We ran DFT (r2SCAN) on interstitial hydrogen in amorphous InGaZnO4 (charge +1, as a hydroxyl whose O is bonded to Ga at 1.86 Å, In at 2.17 Å, with the next O 1.48 Å from H) (remark: a learned potential made the glass; this method's wavenumbers just missed their lab check) and found that its harmonic O–H bond-stretching wavenumber is 2407 1/cm, its r(O–H) is 1.035 Å and its Bader charge of H is 0.64 e.